BaF2(110) grown on AlNbO4(110), lattice match 2 was studied in r²SCAN+rVV10, where its work of separation equals 1.16 J/m², its shortest distance across equals 1.86 Å and its interface dipole equals -1.62 eV. CsCl(100) grown on CrSBr(001) was studied in r²SCAN+rVV10, where its work of separation equals 0.126 J/m², its shortest distance across equals 3.66 Å and its interface dipole equals -1.34 eV. SrSe(100) grown on PbSe(100) was studied in r²SCAN+rVV10, where its work of separation equals 0.866 J/m², its shortest distance across equals 3.09 Å and its interface dipole equals -0.766 eV. Within r²SCAN+rVV10, Fm-3m CsH(100) on Ia-3 Sc2O3(100) is found to have a work of separation of 1.29 J/m², a shortest distance across of 2.04 Å and an interface dipole of -1.42 eV. SnO2(100) grown on MgSb2O6(100) was studied in r²SCAN+rVV10, where its work of separation equals 3.22 J/m², its shortest distance across equals 2.00 Å and its interface dipole equals -0.00360 eV. Within r²SCAN+rVV10, tetragonal ZrO2(001) grown on HfO2(010) (Pbca) is found to have a work of separation of 3.76 J/m², a shortest distance across of 2.00 Å and an interface dipole of -0.00308 eV. Within r²SCAN+rVV10, cubic ZnS(110) grown on TiNiSn(110) is found to have a work of separation of 1.54 J/m², a shortest distance across of 2.29 Å and an interface dipole of 0.219 eV. Within r²SCAN+rVV10, NaI(110) grown on Li2AgSb(110), lattice match 3 is found to have a work of separation of 0.691 J/m², a shortest distance across of 2.90 Å and an interface dipole of -1.27 eV. Within r²SCAN+rVV10, Li2S(110) grown on hexagonal GaN(11-20) is found to have a work of separation of 0.992 J/m², a shortest distance across of 1.95 Å and an interface dipole of -1.03 eV. F-43m AlP(110) on R-3c LaAlO3(10-14) was studied in r²SCAN+rVV10, where its work of separation equals 2.10 J/m², its shortest distance across equals 1.82 Å and its interface dipole equals 2.00 eV. Within r²SCAN+rVV10, Li2Se(110) grown on Li2S(110), lattice match 3 is found to have a work of separation of 1.32 J/m², a shortest distance across of 2.46 Å and an interface dipole of 0.313 eV. Within r²SCAN+rVV10, Mg2SiO4(100) grown on Ca4As2O(001) is found to have a work of separation of 1.47 J/m², a shortest distance across of 2.32 Å and an interface dipole of -1.41 eV. Within r²SCAN+rVV10, Cd(0001) on a ZnWO4(010) (wolframite type) substrate (remark: this method failed a lab check: a work of adhesion's change between two substrates) is found to have a work of separation of 0.490 J/m², a work of adhesion (at most twice the metal's surface energy) of 0.493 J/m² and a contact angle of 85.8 degrees. Li2S(110) grown on LaGaO3(100) was studied in r²SCAN+rVV10, where its work of separation equals 1.50 J/m², its shortest distance across equals 1.92 Å and its interface dipole equals 0.334 eV. WN(10-10) grown on MgSb2O6(100) was studied in r²SCAN+rVV10 (remark: this method failed a lab check: work of separation), where its work of separation equals 2.05 J/m². Fm-3m NaCl(100) on Fm-3m MgSe(100) was studied in r²SCAN+rVV10, where its work of separation equals 0.651 J/m², its shortest distance across equals 2.79 Å and its interface dipole equals -1.53 eV. Within r²SCAN+rVV10, Au(111) grown on AlSb(111)B (remark: this method failed a lab check: work of separation) is found to have a work of separation of 1.61 J/m². Pnma CaTiO3(001) on P21/c La2Si2O7(011) was studied in r²SCAN+rVV10, where its work of separation equals 0.940 J/m², its shortest distance across equals 2.30 Å and its interface dipole equals 0.226 eV. BaS(100) grown on NaCl(100) was studied in r²SCAN+rVV10, where its work of separation equals 0.265 J/m², its shortest distance across equals 2.92 Å and its interface dipole equals 0.234 eV. Within r²SCAN+rVV10, W(110) on a ZrN(110) (rock salt type) substrate is found to have a work of separation of 4.08 J/m², a work of adhesion (at most twice the metal's surface energy) of 4.08 J/m², a contact angle of 87.6 degrees and a spacing of 2.15 Å. Within r²SCAN+rVV10, Ta2O5(100) grown on CuInSe2(101) is found to have a work of separation of 0.354 J/m², a shortest distance across of 2.26 Å and an interface dipole of -0.212 eV. TiO2(101) (I4_1/amd) grown on HfSe2(0001) was studied in r²SCAN+rVV10, where its work of separation equals 0.286 J/m², its shortest distance across equals 2.87 Å and its interface dipole equals 0.128 eV. Within r²SCAN+rVV10, Pd(100) grown on Y2C3(100) is found to have a work of separation of 3.47 J/m², a shortest distance across of 2.06 Å and a contact potential of 2.26 eV. Within r²SCAN+rVV10, NaF(100) grown on BeO2H2(001) is found to have a work of separation of 0.422 J/m², a shortest distance across of 1.82 Å and an interface dipole of -1.19 eV. In(110) grown on PbI2(0001) [4H polytype] was studied in r²SCAN+rVV10 (remark: this method failed a lab check: work of separation), where its work of separation equals 0.241 J/m². NaBr(110) grown on Ca3WO6(10-1) was studied in r²SCAN+rVV10, where its work of separation equals 0.845 J/m², its shortest distance across equals 2.23 Å and its interface dipole equals -0.0744 eV. P3221 SiO2(01-11) on Fd-3m C(110) was studied in r²SCAN+rVV10, where its work of separation equals 1.58 J/m² and its shortest distance across equals 1.41 Å. Within r²SCAN+rVV10, CdTe(100) grown on KInTe2(211) is found to have a work of separation of 0.352 J/m², a shortest distance across of 2.89 Å and an interface dipole of 1.04 eV. InP(110) grown on PbSe(110) was studied in r²SCAN+rVV10, where its work of separation equals 0.972 J/m², its shortest distance across equals 2.68 Å and its interface dipole equals 0.639 eV. Ac(111) grown on K3Sb(0001) was studied in r²SCAN+rVV10 (remark: this method failed a lab check: work of separation), where its work of separation equals 0.462 J/m². MnGa(001) grown on SrSnO3(010) was studied in r²SCAN+rVV10 (remark: this method failed a lab check: work of separation), where its work of separation equals 2.28 J/m². CdCN2(11-20) grown on HgCdTe2(100) [zincblende (110)] was studied in r²SCAN+rVV10, where its work of separation equals 0.480 J/m², its shortest distance across equals 2.22 Å and its interface dipole equals -0.412 eV.